DFT results

formula, space group, system, method, remark, result
TiVO3, #148, "Zr atom occupying a Ti lattice site, 1/8 substitution", PBEsol, -, cell spin magnetic moment 0.000 μB; max. atomic spin moment m_s 1.575 μB
dicopper telluride, #12, "S atom occupying a Te lattice site, 1/8 substitution", LDA, -, density of states within about 0.4 eV of the Fermi energy 0.232 states/eV per atom
IrNi4, I4/m, "(100) surface, 8.4 Å film", HSE06, doubtful: it includes the strain energy of another functional's geometry, surface energy γ 1.88 J/m^2
Sr2CN2F2, P-3m1, "(11-20) surface, 8.0 Å film", r2SCAN, -, valence band maximum below the vacuum level 4.19 eV